Simulation summary

When the (10-10) RhAuSn2 surface [P-3m1, trigonal] (d_slab = 10.8 Å) is calculated with vdW-DF3-opt2, the work function is 4.56 eV.